{"formula": "B2 PdAl", "sg": "Pm-3m", "xc": "LAK", "volume [Å³ per atom]": 14.8}